Relaxed structures from a DFT study of Mn substituting for Co at the Σ5 (310)[001] symmetric tilt grain boundary in fluorite CoSi2

They can include metastable forms and reference structures, such as a clean host or a free molecule. Learned potentials proposed many of the starting structures, and made any amorphous part.

A bicrystal and its third vector (Co57MnSi116, net moment 3.1 μB), relaxed in r2SCAN:
174
Lattice="10.6311 0 0.003 0 8.4046 0.0039 0.0069 0.0115 24.8401" pbc="T T T"
Co 2.725 0.782 0.029
Si 3.656 7.069 0.006
Co 8.016 0.845 0.065
Si 0.062 6.962 0.96
Si 1.295 2.665 1.146
Si 9.299 2.702 1.141
Si 6.721 2.501 1.175
Si 3.935 2.686 1.154
Co 5.468 6.504 1.216
Co 7.835 4.401 1.834
Si 4.039 0.043 1.969
Si 6.634 0.029 1.979
Si 9.235 0.231 1.964
Si 1.421 0.254 1.953
Co 2.626 4.32 1.968
Co 5.314 1.772 2.718
Co 10.605 1.848 2.803
Si 1.355 5.991 2.817
Si 9.261 5.996 2.78
Si 3.972 5.965 2.871
Si 6.68 6.004 3.003
Si 9.236 3.527 3.613
Co 2.653 7.714 3.631
Si 1.337 3.506 3.661
Si 3.983 3.469 3.665
Si 6.612 3.48 3.653
Co 8.002 7.721 3.669
Co 10.597 5.186 4.443
Si 1.314 0.983 4.49
Si 3.997 0.979 4.492
Si 6.624 0.973 4.497
Si 9.305 1.001 4.509
Co 5.302 5.147 4.553
Co 2.661 2.645 5.339
Co 7.946 2.662 5.318
Si 1.319 6.861 5.322
Si 3.979 6.862 5.335
Si 9.301 6.868 5.347
Si 6.637 6.871 5.371
Si 1.325 4.357 6.134
Co 5.308 0.147 6.196
Co 10.624 0.141 6.173
Si 3.968 4.324 6.207
Si 6.643 4.336 6.213
Si 9.28 4.353 6.152
Si 1.317 1.825 7.015
Si 9.283 1.827 7.018
Co 2.65 6.027 7.022
Co 7.97 6.035 7.032
Si 3.975 1.819 7.052
Si 6.64 1.829 7.059
Co 10.629 3.533 7.818
Si 1.323 7.71 7.83
Co 5.313 3.523 7.907
Si 3.99 7.69 7.871
Si 6.623 7.696 7.886
Si 9.278 7.735 7.853
Co 2.615 0.945 8.741
Si 1.294 5.229 8.673
Si 3.931 5.164 8.713
Si 6.695 5.164 8.72
Si 9.332 5.235 8.676
Co 7.964 0.97 8.765
Si 1.302 2.677 9.487
Si 3.914 2.699 9.493
Si 9.302 2.679 9.472
Si 6.664 2.731 9.609
Co 5.31 6.796 9.633
Co 10.628 7.013 9.563
Si 3.975 0.101 10.34
Si 6.596 0.117 10.36
Co 2.527 4.343 10.445
Co 8.133 4.369 10.423
Si 1.292 0.279 10.537
Si 9.296 0.287 10.559
Si 1.391 6.215 11.11
Si 9.234 6.237 11.126
Co 5.198 1.863 11.154
Si 3.914 6.026 11.179
Si 6.727 5.995 11.203
Co 10.603 2.098 11.291
Co 0.023 4.674 11.956
Si 4.052 3.689 12.196
Mn 6.564 3.627 12.316
Si 3.41 1.2 12.403
Si 7.009 1.283 12.42
Si 1.72 3.107 12.408
Si 8.899 3.2 12.425
Co 2.637 7.517 12.497
Co 7.957 7.636 12.465
Si 10.59 1.421 13.376
Co 5.187 1.844 13.647
Si 1.334 5.708 13.564
Si 9.366 5.762 13.563
Si 3.947 5.879 13.603
Si 6.758 5.867 13.606
Co 2.782 4.026 14.278
Co 8.01 4.142 14.379
Si 1.419 8.172 14.391
Si 9.221 8.167 14.395
Si 3.998 8.365 14.421
Si 6.597 8.386 14.416
Si 1.377 2.418 15.205
Si 9.279 2.445 15.227
Co 0.038 6.576 15.235
Co 5.329 6.649 15.163
Si 6.662 2.481 15.276
Si 3.971 2.415 15.421
Si 1.404 4.898 16.048
Co 2.635 0.698 16.097
Co 7.989 0.725 16.058
Si 4.026 4.939 16.081
Si 9.3 4.929 16.094
Si 6.66 4.954 16.099
Co 0.036 3.238 16.859
Si 1.336 7.419 16.94
Si 9.324 7.446 16.922
Si 4.018 7.451 16.936
Si 6.645 7.457 16.931
Co 5.339 3.278 16.985
Si 9.322 1.568 17.75
Si 1.338 1.56 17.769
Si 4.002 1.555 17.794
Si 6.662 1.571 17.764
Co 2.697 5.761 17.75
Co 7.977 5.787 17.773
Si 1.353 4.071 18.576
Si 4.001 4.093 18.647
Si 6.666 4.112 18.64
Si 9.313 4.068 18.554
Co 0.018 8.286 18.601
Co 5.336 8.286 18.629
Co 7.988 2.406 19.449
Si 1.36 6.598 19.444
Si 9.319 6.607 19.447
Co 2.669 2.39 19.453
Si 4.002 6.603 19.49
Si 6.672 6.617 19.49
Si 9.314 0.723 20.247
Co 10.629 4.893 20.236
Si 1.369 0.689 20.274
Si 4.021 0.738 20.323
Si 6.654 0.739 20.308
Co 5.326 4.918 20.355
Si 1.291 3.182 21.088
Si 9.342 3.196 21.109
Si 3.937 3.265 21.135
Si 6.706 3.266 21.138
Co 2.685 7.459 21.197
Co 8.041 7.489 21.185
Si 6.747 5.73 21.923
Si 9.346 5.745 21.935
Si 1.33 5.764 21.868
Co 0.011 1.387 21.981
Co 5.328 1.647 22.061
Si 3.972 5.68 22.079
Co 2.466 4.063 22.803
Si 4.042 8.335 22.807
Si 6.668 8.338 22.778
Co 8.091 4.078 22.876
Si 1.367 8.143 22.998
Si 9.364 8.129 23.006
Si 1.416 2.194 23.542
Si 9.265 2.208 23.533
Si 6.745 2.372 23.607
Si 3.948 2.559 23.615
Co 5.462 6.583 23.566
Co 0.091 6.309 23.724
Co 10.621 3.757 24.39
Si 6.391 4.658 24.648
Co 4.053 4.811 24.668
Si 1.811 5.171 24.819
Si 8.883 5.325 24.77
Si 7.26 7.171 24.816
